[PBEsol on HSE06 geometries] amorphous Al2O3 on amorphous InGaZn4O7, Zn on Al's site (charge -1; 0.2 Å into the amorphous InGaZn4O7 from the interface; nearest its centre are Zn at 0.0 Å, O at 1.9 Å and O at 1.9 Å) in a stack (remark: atoms' shifts narrowly missed their lab check; one small model of the interface): defect-induced Al 2p core-level binding energy shift (initial-state approximation, single atom at 2.9 Å from the defect centre, higher-valued of 2 groups there) = -0.39 eV, defect-induced initial-state O 1s core-level shift for one atom 3.1 Å from the defect center = -0.40 eV, defect-induced initial-state Al 2p core-level shift for one atom 3.2 Å from the defect center = -0.59 eV, defect-induced chemical shift of the zinc 2p binding energy (initial state, one atom, lower-valued of 2 environments at 3.2 Å from the defect centre) = -0.35 eV, defect-induced Zn 2p core-level binding energy shift (initial-state approximation, single atom at 3.2 Å from the defect centre, higher-valued of 2 groups there) = -0.22 eV, defect-induced initial-state Zn 2p core-level shift for one atom 3.3 Å from the defect center = -0.37 eV
[PBEsol on HSE06 geometries] a-Al2O3-coated a-InGaZnO4, O vacancy with added S (charge +2; 0.7 Å into the amorphous InGaZnO4 from the interface; nearest its centre are S at 0.0 Å, O at 1.7 Å and In at 2.4 Å) in a stack (remark: atoms' shifts narrowly missed their lab check; one small model of the interface; includes a wider rearrangement of the stack; atoms move off their sites): defect-induced initial-state Al 2p core-level shift for one atom 2.9 Å from the defect center = 0.51 eV, defect-induced chemical shift of the oxygen 1s binding energy (initial state, one atom, lower-valued of 2 environments at 3.1 Å from the defect centre) = -0.10 eV, defect-induced O 1s core-level binding energy shift (initial-state approximation, single atom at 3.1 Å from the defect centre, higher-valued of 2 groups there) = 0.36 eV, defect-induced chemical shift of the oxygen 1s binding energy (initial state, one atom, lower-valued of 2 environments at 3.2 Å from the defect centre) = -0.32 eV, defect-induced O 1s core-level binding energy shift (initial-state approximation, single atom at 3.2 Å from the defect centre, higher-valued of 2 groups there) = 0.43 eV, defect-induced initial-state In 3d core-level shift for one atom 3.3 Å from the defect center = 0.13 eV
[PBEsol on HSE06 geometries] a-Al2O3-coated a-SiO2, O vacancy with added H (charge +1; 1.1 Å into the amorphous Al2O3 from the interface; nearest its centre are H at 0.0 Å, Al at 1.7 Å and Al at 1.9 Å) in a stack (remark: atoms' shifts narrowly missed their lab check; one small model of the interface): defect-induced initial-state Al 2p core-level shift for one atom 1.7 Å from the defect center = 0.75 eV, defect-induced initial-state Al 2p core-level shift for one atom 1.9 Å from the defect center = 1.08 eV, defect-induced chemical shift of the oxygen 1s binding energy (initial state, one atom, lower-valued of 2 environments at 2.5 Å from the defect centre) = 0.65 eV, defect-induced O 1s core-level binding energy shift (initial-state approximation, single atom at 2.5 Å from the defect centre, higher-valued of 2 groups there) = 0.74 eV, defect-induced initial-state O 1s core-level shift for one atom 2.6 Å from the defect center = 1.03 eV, defect-induced ΔE_B(Al 2p) (initial state, averaged over 2 atoms 2.6 Å from the defect center) = 0.56 eV
[PBEsol on HSE06 geometries] amorphous Al2O3 on amorphous InGa3Zn2O8, O vacancy (charge 0; 1.2 Å into the amorphous Al2O3 from the interface; nearest its centre are Al at 1.4 Å, Al at 1.5 Å and O at 2.2 Å) in a stack (remark: atoms' shifts narrowly missed their lab check; one small model of the interface; includes a wider rearrangement of the stack; atoms move off their sites): defect-induced initial-state Al 2p core-level shift for one atom 1.4 Å from the defect center = 0.05 eV, defect-induced initial-state Al 2p core-level shift for one atom 1.5 Å from the defect center = -0.10 eV, defect-induced initial-state O 1s core-level shift for one atom 2.2 Å from the defect center = 0.94 eV, defect-induced chemical shift of the oxygen 1s binding energy (initial state, one atom, lower-valued of 2 environments at 2.6 Å from the defect centre) = 0.08 eV, defect-induced O 1s core-level binding energy shift (initial-state approximation, single atom at 2.6 Å from the defect centre, higher-valued of 2 groups there) = 0.19 eV, defect-induced ΔE_B(O 1s) (initial state, averaged over 2 atoms 2.8 Å from the defect center) = -0.19 eV